Formula	Space group	System	experiment	Method	Remark	Result
molybdenum iron telluride (Mo2FeTe4)	P-1, triclinic	-	-	HSE	-	calculated density 7.306 g cm⁻³; mean nearest-neighbour distance 2.578 Å; a-axis lattice constant 6.983 Å; lattice parameter b 6.985 Å; c lattice constant 7.119 Å; mean bond length between the Fe site and its 9 nearest neighbours 2.635 Å
CsInCdCl6	P312	-	-	r²SCAN	-	calculated density 3.113 g cm⁻³; mean nearest-neighbour distance 2.654 Å; a-axis lattice constant 6.717 Å; c lattice constant 7.820 Å; mean bond length between the In site and its 6 nearest neighbours 2.538 Å
rubidium silver bromide (Rb2AgBr7)	I4/mmm, tetragonal	-	-	HSE	-	calculated density 3.716 g cm⁻³; mean nearest-neighbour distance 2.801 Å; a-axis lattice constant 8.099 Å; c lattice constant 11.42 Å; mean bond length between the Ag site and its 4 nearest neighbours 2.465 Å
Ba4SbI5	Immm, orthorhombic	-	-	r²SCAN	-	calculated density 4.398 g cm⁻³; mean nearest-neighbour distance 3.483 Å; a-axis lattice constant 5.205 Å; lattice parameter b 9.417 Å; c lattice constant 20.11 Å; mean bond length between the Sb site and its 6 nearest neighbours 3.490 Å
sodium scandium niobium oxide (NaSc2NbO6)	R3, rhombohedral	-	-	HSE	-	calculated density 4.138 g cm⁻³; mean nearest-neighbour distance 2.019 Å; a-axis lattice constant 5.381 Å; c lattice constant 14.49 Å; mean bond length between the Na site and its 3 nearest neighbours 2.272 Å
gold copper oxide (AuCuO)	Cmcm, orthorhombic	-	-	r²SCAN	-	calculated density 9.950 g cm⁻³; mean nearest-neighbour distance 1.946 Å; a-axis lattice constant 3.729 Å; lattice parameter b 7.386 Å; c lattice constant 6.701 Å; mean bond length between the O site and its 5 nearest neighbours 2.264 Å
ordered Hf0.75Ti0.25RhSi	Cm, monoclinic	-	-	r²SCAN	-	calculated density 10.00 g cm⁻³; mean nearest-neighbour distance 2.515 Å; a-axis lattice constant 12.87 Å; lattice parameter b 7.757 Å; c lattice constant 9.780 Å; lattice angle β of the conventional cell 131.2 °
Ba-Mg compound BaMg2	C2/c, monoclinic	-	-	GGA-PBEsol	-	calculated density 2.993 g cm⁻³; mean nearest-neighbour distance 3.291 Å; a-axis lattice constant 10.25 Å; lattice parameter b 8.683 Å; c lattice constant 5.470 Å; lattice angle β of the conventional cell 122.0 °
Zn4Se3S	P-43m	-	-	GGA-PBEsol	-	calculated density 5.095 g cm⁻³; mean nearest-neighbour distance 2.380 Å; a-axis lattice constant 5.571 Å; mean bond length between the Zn site and its 4 nearest neighbours 2.413 Å
Ta4CrC4	I4/m	-	-	r²SCAN	doubtful: a missing or small moment may come from starting with too little spin, or none	calculated density 13.07 g cm⁻³; mean nearest-neighbour distance 2.099 Å; a-axis lattice constant 6.870 Å; c lattice constant 4.434 Å; mean bond length between the Cr site and its 4 nearest neighbours 2.116 Å
Ni2AgPb	I4/mmm	-	-	GGA-PBEsol	-	calculated density 12.10 g cm⁻³; mean nearest-neighbour distance 2.681 Å; a-axis lattice constant 4.385 Å; c lattice constant 6.174 Å; shortest interatomic distance involving Pb 2.681 Å
strontium platinum manganese germanide (SrPtMnGe2)	I-4m2, tetragonal	-	-	GGA-PBEsol	-	calculated density 8.454 g cm⁻³; mean nearest-neighbour distance 2.648 Å; a-axis lattice constant 4.229 Å; c lattice constant 10.61 Å; mean bond length between the Pt site and its 4 nearest neighbours 2.492 Å
Nb-Pt-Zn compound NbPt6Zn	Amm2, orthorhombic	-	-	r²SCAN	-	calculated density 18.09 g cm⁻³; mean nearest-neighbour distance 2.746 Å; a-axis lattice constant 7.844 Å; lattice parameter b 5.581 Å; c lattice constant 16.71 Å
Nb-W compound NbW	P4/mmm, tetragonal	-	-	r²SCAN	-	calculated density 13.68 g cm⁻³; mean nearest-neighbour distance 2.784 Å; a-axis lattice constant 4.557 Å; c lattice constant 6.473 Å
ordered Hg0.5Mg0.25Zn0.25Se	Fmm2, orthorhombic	-	-	HSE	-	calculated density 6.204 g cm⁻³; mean nearest-neighbour distance 2.541 Å
gamma-copper(I) iodide	-	-	density = 5.67 g/cm³ (marshite), a = 6.05 Å	r²SCAN	-	calculated density 5.799 g cm⁻³; mean nearest-neighbour distance 2.607 Å; a-axis lattice constant 6.020 Å; mean bond length between the I site and its 4 nearest neighbours 2.607 Å
CaScAuSe3	P21/m	-	-	r²SCAN	-	calculated density 6.278 g cm⁻³; mean nearest-neighbour distance 2.716 Å; a-axis lattice constant 7.727 Å; lattice parameter b 3.943 Å; c lattice constant 9.342 Å; lattice angle β of the conventional cell 105.3 °
magnesium lutetium bismuth oxide (Mg2LuBiO6)	R3, rhombohedral	-	-	r²SCAN	-	calculated density 7.304 g cm⁻³; mean nearest-neighbour distance 2.064 Å; a-axis lattice constant 5.373 Å; c lattice constant 14.42 Å; mean bond length between the Lu site and its 6 nearest neighbours 2.231 Å
Ir2NiCuAl4	Amm2	-	-	r²SCAN	-	calculated density 9.847 g cm⁻³; mean nearest-neighbour distance 2.531 Å; a-axis lattice constant 4.225 Å; lattice parameter b 5.755 Å; c lattice constant 8.526 Å; mean bond length between the Ir site and its 14 nearest neighbours 2.729 Å
W3TiS7Te	P3m1, trigonal	-	-	r2SCAN+D3(BJ)	-	calculated density 6.925 g cm⁻³; mean nearest-neighbour distance 2.439 Å; a-axis lattice constant 3.247 Å; c lattice constant 24.99 Å; mean bond length between the Ti site and its 6 nearest neighbours 2.409 Å
B1 scandium nitride	-	+1% (001) biaxial strain	unstrained ScN (cubic, Fm-3m): density = 4.21 g/cm³ (theoretical (fully dense) density)	r²SCAN	-	calculated density 4.207 g cm⁻³; mean nearest-neighbour distance 2.243 Å; minimum distance from N to its nearest neighbors 2.243 Å; distance from N to its farthest first-shell neighbor 2.278 Å; out-of-plane strain ε_⊥ for the (001) orientation -0.521 %
Co4Si5	I4/mmm	-	-	GGA-PBEsol	-	calculated density 6.309 g cm⁻³; mean nearest-neighbour distance 2.332 Å; a-axis lattice constant 7.402 Å; c lattice constant 3.614 Å; mean bond length between the Si site and its 12 nearest neighbours 2.467 Å
indium disilicate	P21/c, monoclinic	-	In2Si2O7 (C2/m): density = 5112 kg/m³, or 5.112 g/cm³	r²SCAN	-	calculated density 5.039 g cm⁻³; mean nearest-neighbour distance 1.714 Å; a-axis lattice constant 4.708 Å; lattice parameter b 10.36 Å; c lattice constant 5.416 Å; lattice angle β of the conventional cell 97.00 °
carbon diselenide	P42/mnm, tetragonal	-	-	HSE06+D3	-	calculated density 2.639 g cm⁻³; mean nearest-neighbour distance 1.686 Å; a-axis lattice constant 5.798 Å; d_avg (Se site to first-shell neighbours) 1.686 Å
Ti-Mo-Mn compound TiMoMn4	F-43m, cubic	-0.8% (001) biaxial strain	-	r²SCAN	-	calculated density 8.246 g cm⁻³; mean nearest-neighbour distance 2.450 Å; minimum distance from Mo to its nearest neighbors 2.744 Å; distance from Mo to its farthest first-shell neighbor 2.876 Å; out-of-plane strain ε_⊥ for the (001) orientation 1.178 %
C14H16As2S6	P-1, triclinic	at 4 gigapascals	-	r2SCAN+D3(BJ)	-	calculated density 2.330 g cm⁻³; mean nearest-neighbour distance 1.292 Å; d_avg (As site to first-shell neighbours) 1.498 Å
tantalum germanide (TaGe)	Immm, orthorhombic	-	-	r²SCAN	-	calculated density 12.11 g cm⁻³; mean nearest-neighbour distance 2.562 Å; a-axis lattice constant 3.424 Å; lattice parameter b 5.157 Å; c lattice constant 7.876 Å; shortest interatomic distance involving Ta 2.671 Å
Ba-Pt-Li compound Ba4PtLi	C2/m, monoclinic	-	-	r²SCAN	-	calculated density 4.001 g cm⁻³; mean nearest-neighbour distance 3.190 Å; a-axis lattice constant 16.72 Å; lattice parameter b 4.628 Å; c lattice constant 9.119 Å; lattice angle β of the conventional cell 117.9 °
Ta-V-Ni-Mg compound TaV2Ni6Mg3	Cmmm, orthorhombic	-	-	r²SCAN	-	calculated density 7.519 g cm⁻³; mean nearest-neighbour distance 2.533 Å; a-axis lattice constant 3.843 Å; lattice parameter b 11.50 Å; c lattice constant 7.076 Å; mean bond length between the Mg site and its 12 nearest neighbours 2.677 Å
N	P63/mmc	-	density = 0.982 g/cm³ (β, hcp, 45 K, X-ray diffraction), a = 4.05, c = 6.604 Å (β, below -210.00 C)	HSE06+D3	-	calculated density 1.075 g cm⁻³; mean nearest-neighbour distance 1.102 Å; a-axis lattice constant 3.669 Å; shortest interatomic distance involving N 1.102 Å
lead cadmium sulfide (Pb4CdS5)	I4/mmm, tetragonal	-	-	r²SCAN	-	calculated density 7.106 g cm⁻³; mean nearest-neighbour distance 2.745 Å; a-axis lattice constant 4.191 Å; c lattice constant 29.30 Å; mean bond length between the S site and its 6 nearest neighbours 2.954 Å
Ca2ScTaO6	Fm-3m	-	-	HSE	-	calculated density 5.193 g cm⁻³; mean nearest-neighbour distance 2.143 Å; a-axis lattice constant 8.011 Å; mean bond length between the Ta site and its 6 nearest neighbours 1.960 Å